crystal; space group; case; functional; remark; result
In2AlAs3; Pm, No. 6; +2.4% uniaxial strain along [100]; MACE-MPA-0 (machine-learned potential); -; "energy relative to the unstrained cell 3.211 meV/atom; uniaxial stress, positive in tension 1.585 GPa"
In7P4As3; Cm, No. 8; +1.2% biaxial strain in the (001) plane; GFN1-xTB (tight binding); -; "energy relative to the unstrained cell 2.343 meV/atom; mean in-plane stress, positive in tension 1.154 GPa"
SnSi3O8; Immm, No. 71; +3% biaxial strain in the (010) plane, other dimensions held; rigid-ion Morse (force field); -; "energy relative to the unstrained cell 31.08 meV/atom; mean in-plane stress, positive in tension 16.69 GPa"
CsInCl4; P42/nmc, No. 137; -2.25% biaxial strain in the (001) plane, other dimensions held; GGA-PBEsol; -; "energy relative to the unstrained cell 3.019 meV/atom; mean in-plane stress, positive in tension -0.511 GPa"
GeSi3; P-4m2; +1.5% biaxial strain in the (100) plane; MACE-MPA-0 (machine-learned potential); -; "energy relative to the unstrained cell 4.882 meV/atom; mean in-plane stress, positive in tension 2.435 GPa"
tungsten(IV) sulfide (WS2); P63/mmc, No. 194; +2.4% biaxial strain in the (0001) plane; optB86b-vdW; -; "energy relative to the unstrained cell 17.80 meV/atom; mean in-plane stress, positive in tension 6.495 GPa"
TiVO4; Cmmm, No. 65; -3% uniaxial strain along [010]; MACE-MPA-0 (machine-learned potential); -; "energy relative to the unstrained cell 8.807 meV/atom; uniaxial stress, positive in tension -9.132 GPa"
berlinite aluminum orthophosphate; P3121, No. 152; +3.6% shear strain between [1-100] and [11-20]; GGA-PBE; -; "energy relative to the unstrained cell 1.786 meV/atom; shear stress 1.134 GPa"
GaAlO3; R3c, No. 161; +2.4% uniaxial strain along [0001]; MACE-MPA-0 (machine-learned potential); -; "energy relative to the unstrained cell 5.177 meV/atom; uniaxial stress, positive in tension 7.449 GPa"
Ti2Pd3; Cmcm, No. 63; +1.2% shear strain between [010] and [001]; SevenNet-l3i5 (machine-learned potential); -; "energy relative to the unstrained cell -0.009 meV/atom; shear stress -0.027 GPa"
La2AgZnSb4; P-4m2, No. 115; -3% biaxial strain in the (001) plane; PET-OMAD-S (machine-learned potential); -; "energy relative to the unstrained cell 14.98 meV/atom; mean in-plane stress, positive in tension -3.226 GPa"
LaBiAl2O6; R32, No. 155; +1% biaxial strain in the (0001) plane; r²SCAN; -; "energy relative to the unstrained cell 3.050 meV/atom; mean in-plane stress, positive in tension 4.441 GPa"
cadmium indium selenide (CdIn2Se4); I-42m, No. 121; +2.4% biaxial strain in the (001) plane; GGA-PBEsol; -; "energy relative to the unstrained cell 4.770 meV/atom; mean in-plane stress, positive in tension 1.138 GPa"
Ba2AgSi3; Fddd; -1.2% uniaxial strain along [001]; GGA-PBE; -; "energy relative to the unstrained cell 0.948 meV/atom; uniaxial stress, positive in tension -0.884 GPa"
B2NP; R3m, No. 160; +1.6% biaxial strain in the (11-20) plane; GFN1-xTB (tight binding); -; "energy relative to the unstrained cell 7.507 meV/atom; mean in-plane stress, positive in tension 8.109 GPa"
SeS2; C2; +2% biaxial strain in the (010) plane, other dimensions held; PBE+D3(BJ); -; "energy relative to the unstrained cell 4.575 meV/atom; mean in-plane stress, positive in tension 1.488 GPa"
MgZn3O4; I-42m; -1.5% biaxial strain in the (001) plane; rigid-ion Morse (force field); -; "energy relative to the unstrained cell 1.346 meV/atom; mean in-plane stress, positive in tension -1.268 GPa"
PtTe2; -; sheet, +2% biaxial strain in its plane; GGA-PBEsol; doubtful; energy relative to the unstrained cell 9.685 meV/atom
silicon(IV) oxide (SiO2); C2, No. 5; -1% biaxial strain in the (001) plane; non-SCC DFTB (tight binding); -; "energy relative to the unstrained cell 1.184 meV/atom; mean in-plane stress, positive in tension -1.180 GPa"
TiBr2; -; sheet, +2.4% uniaxial strain along a shortest lattice vector; r²SCAN+rVV10; -; "energy relative to the unstrained cell 4.282 meV/atom; uniaxial stress, positive in tension 1.596 N/m"
cubic strontium titanium oxide; Pm-3m, No. 221; +3% uniaxial strain along [001]; rigid-ion Morse (force field); -; "energy relative to the unstrained cell 5.264 meV/atom; uniaxial stress, positive in tension 4.513 GPa"
InScO3; R32, No. 155; +2.25% shear strain between [1-100] and [0001]; GGA-PBEsol; -; "energy relative to the unstrained cell 1.333 meV/atom; shear stress 1.549 GPa"
Al3SbAs2; P3m1, No. 156; +4.5% shear strain between [11-20] and [1-100]; r²SCAN; -; "energy relative to the unstrained cell 6.833 meV/atom; shear stress 1.946 GPa"
In4Se3S; P3m1, No. 156; -1% biaxial strain in the (0001) plane; DFT-LDA; -; "energy relative to the unstrained cell 1.513 meV/atom; mean in-plane stress, positive in tension -0.899 GPa"
LiMnSeTe; Cm; -1.5% uniaxial strain along [100]; GGA-PBEsol; doubtful; energy relative to the unstrained cell 0.734 meV/atom
In3Ga3Al2N8; Cm; -3% biaxial strain in the (100) plane; PET-MAD-S 1.6 (machine-learned potential); -; "energy relative to the unstrained cell 26.82 meV/atom; mean in-plane stress, positive in tension -11.93 GPa"
In2PAs; Pmn21, No. 31; -1% uniaxial strain along [100]; GGA-PBE; -; "energy relative to the unstrained cell 0.788 meV/atom; uniaxial stress, positive in tension -0.779 GPa"
NaLaScNbO6; C2/m, No. 12; +3% uniaxial strain along [100], other dimensions held; GGA-PBEsol; -; "energy relative to the unstrained cell 8.411 meV/atom; uniaxial stress, positive in tension 7.240 GPa"
CsP4F13; I-4, No. 82; -1.5% uniaxial strain along [001]; GGA-PBE; -; "energy relative to the unstrained cell 0.241 meV/atom; uniaxial stress, positive in tension -0.105 GPa"
GaAlAsSb; P3m1; -1.6% uniaxial strain along [0001]; PET-OMAD-S (machine-learned potential); -; "energy relative to the unstrained cell 2.179 meV/atom; uniaxial stress, positive in tension -1.716 GPa"
HfTi5N6; C2/m, No. 12; +1.6% biaxial strain in the (010) plane; GFN1-xTB (tight binding); -; "energy relative to the unstrained cell 6.169 meV/atom; mean in-plane stress, positive in tension 6.128 GPa"
Ba2CeZrO6; P4/mmm, No. 123; -1.2% uniaxial strain along [110]; GGA-PBEsol; -; "energy relative to the unstrained cell 1.803 meV/atom; uniaxial stress, positive in tension -2.856 GPa"